Computed values

BaZn2O3 (Immm) | r2SCAN | bulk modulus B 128 GPa
Zn<sub>2</sub>MgAs<sub>2</sub> (P-3m1, #164) | r²SCAN+rVV10 | bulk modulus B 72 GPa